DFT results

compound & space group & system & theory & remark & surface energy σ [J/m^2] \\
\hline
rhenium (0001) & P6$_{3}$/mmc, #194 & slab thickness = 4.5 Å & SevenNet-0 (machine-learned potential) & - & 1.64 \\
manganese(II) tungstate (001) & P2/c, #13 & slab thickness = 10.0 Å & DFT (PBE) & doubtful: it includes the strain energy of another functional's geometry & 0.97 \\
PtCo2Si6 & Immm & (001) surface, 11.4 Å film & PET-OMat-S (machine-learned potential) & - & 1.63 \\
BaSrRuO$_{4}$ (100) & I4mm, #107 & slab thickness = 5.8 Å & MACE-MPA-0 (machine-learned potential) & - & 0.99 \\